Calculated properties

formula	space group	functional	magnetic moment [μB per atom]
Cu2FeO2(BO3)	P1	r2SCAN+U	0.00